Simulation summary

Task: estimate the r²SCAN+rVV10 result for a freestanding (101)-oriented tetragonal HfO2 (P42/nmc) thin film with a thickness of 2 cation layers (indexed on a 3.6 × 3.6 × 5.2 Å cell, with 4 H2O taken up on each face per 45 Å² cell) (remark: this method missed its lab check; it may have no barrier to the lower form; only metastable).
Answer: surface energy (mean of both faces, relative to the crystal and free H2O at 0 K) -0.32 J/m² and energy change from the bare film (per H2O taken up, negative if favorable) -1.254 eV

Q: What does ωB97M-V/C-PCM//B3LYP-D4 give for the aqueous cleavage of the Si-O bond of Si(CH3)-O at a corner of the cage Si4O6, whose other corners bear H (a cluster model of a low-k organosilicate) by water (3 further explicit waters, in pure water, direct path with no adduct) (remark: this method missed its lab check)?
A: The Gibbs energy barrier at 25 °C (largest rise from the reactants or any minimum reached first) is 96.3 kJ/mol and the log10 of the Eyring rate per bond in s⁻¹ (25 °C, in pure water) is -4.1.

Q: What does hybrid DFT (HSE06) give for a N_i center in Si (net spin 1 μB at charge 0 and 0 μB at charge -1, in a metastable form at charge 0) (remark: such values missed their lab check)?
A: The emission width at 0 K (electron capture at charge 0) is 0.11 eV and the emission width at 0 K (hole capture at charge -1) is 0.09 eV.

Task: estimate the rev-vdW-DF2 result for the Ni(CO)4/NiAl(110) adsorption system (Al/Ni-terminated, 6.4 CO/nm² preadsorbed) (0.94 nm² cell) (remark: this method missed its lab check on clean surfaces).
Answer: adsorption energy (negative if bound) -0.33 eV

Q: What does r²SCAN + Landauer transport give for the asymmetric 48.9° grain boundary (1 -4 0)/(-10 -2 7) (Σ51) in CsCl-type RhAl (remark: this method missed its lab check on pure metals' clean boundaries)?
A: The specific resistance is 4.24 fΩ m², the mean electron reflection probability (incident from the (1 -4 0) grain) is 66.5 %, the mean electron reflection probability (incident from the (-10 -2 7) grain) is 63.7 % and the Landauer conductance per area is 0.1534 ×10¹⁵ S/m².

Task: estimate the r²SCAN+rVV10//rev-vdW-DF2 result for cyclo[CH(CH3)CH2CH2CH2CH2]* → cyclo[C(CH3)CH2CH2CH2CH2]* + H* on Ir(211) (remark: the same calculation in rev-vdW-DF2 missed its lab check).
Answer: activation barrier from the adsorbed reactant 0.19 eV and energy of the transition state relative to the gas-phase reactant -0.89 eV

Q: What does RPBE give for a single Mo adatom at a close-packed step of fcc Co(100) (remark: the same calculation in r2SCAN+rVV10 missed its lab check on barriers; the adatom is metastable, as it's lower once it enters or rearranges the surface)?
A: The hopping barrier on the upper terrace is 0.720 eV, the hopping barrier along the step's foot is 0.271 eV, the barrier for descending the step by a hop, from its upper edge is 1.112 eV, the Ehrlich-Schwoebel barrier by a hop (descent saddle less terrace saddle) is 0.524 eV, the barrier for descending the step by exchange, from its upper edge is 0.532 eV and the Ehrlich-Schwoebel barrier by exchange (descent saddle less terrace saddle) is -0.055 eV.

Task: estimate the PBE0-D3(BJ) result for the gas-phase reaction Ir(acac)(cod) → Ir(acac) + cod (acac: acetylacetonato, cod: 1,5-cyclooctadiene).
Answer: shortest Ir-C distance to the leaving ligand in the reactant 2.080 Å, longest Ir-C distance to the leaving ligand in the reactant 2.093 Å, total Wiberg-Mayer bond order to the leaving ligand 2.37, Bader charge on the leaving ligand in the reactant -0.17 e and electronic dissociation energy to unrelaxed fragments 676 kJ/mol

Task: estimate the PBE0-D3(BJ)//ωB97X-D3(BJ) result for the removal of one fluorine atom from an isolated SnFI2 molecule to leave SnI2 (remark: not checked against measurements).
Answer: bond dissociation energy at 0 K 3.10 eV

Q: What does transition-state theory on rev-vdW-DF2//r²SCAN+rVV10 give for the reaction RuCp2 → C10H9Ru* + H* (by C-H scission, with the H going to the surface's N; RuCp2 = bis(cyclopentadienyl)ruthenium) at a full inhibitor layer of 3-hexyne (bound by hexyne → C6H9* + ½ H2; 2.8 per nm²) on bare TiN(100) (1.78 nm² cell, gas at 10 Pa) (remark: not checked against measurements; a spectator ligand has slipped on or left its metal; an unconfirmed saddle; its electronic state is in doubt; the product can fall back, so it assumes a further step that takes 1 s; with estimated vibrations)?
A: The log10 of the net rate per site in s⁻¹, ignoring competing reactions (150 °C) is -41.7, the log10 of the net rate per site in s⁻¹, ignoring competing reactions (250 °C) is -36.0 and the log10 of the net rate per site in s⁻¹, ignoring competing reactions (350 °C) is -32.2.

Task: estimate the r²SCAN with semicore states result for a Zn atom (bonded to 4 O at 1.91 to 2.23 Å) in low-density a-InGaZnO4 model with ρ = 4.75 g·cm⁻³ (defect-free, quenched sample 4) (remark: such values missed their lab check; a learned potential made the glass).
Answer: quadrupole coupling C_Q of ⁶⁷Zn 39.4 MHz

Task: estimate the a collision-limit estimate on PBE0-D3(BJ) result for the gas-phase reaction Zr(NMe2)3(NEt2) → Zr(NMe2)2(NEt2) + NMe2 (remark: not checked against measurements).
Answer: log10 of an upper bound on the high-pressure rate constant in s⁻¹ (200 °C) -19.3, log10 of an upper bound on the high-pressure rate constant in s⁻¹ (300 °C) -12.5 and log10 of an upper bound on the high-pressure rate constant in s⁻¹ (400 °C) -7.7